First-principles data

Compound; System; Method; Remark; Transition level above valence band of Si0.75Ge0.25 (+2/+1) [eV]; Transition level above valence band of Si0.75Ge0.25 (+1/0) [eV]
O vacancy near the SiO2/Si0.75Ge0.25(110) interface, with Si0.75Ge0.25 strained to Si; distance to interface 2 = 2.6 Å, in a-SiO2, Si coordination number 2; TASK; "one site in one model; one charge is only metastable; the carrier is trapped on other atoms nearby; its rebonding leaves an atom further out short of a bond; the same calculation in HSE06 missed its lab check"; -0.24; -1.65